Computed values

[DFT (r2SCAN)] orthorhombic Y2Co5B4 in #69: d ln μ/d ln V of the magnetic moment μ = 8.72, bulk modulus (K) = 190 GPa
[DFT (r2SCAN)] tetragonal Ti4FePd3 in #123: d ln μ/d ln V of the magnetic moment μ = 3.16, bulk modulus (K) = 150 GPa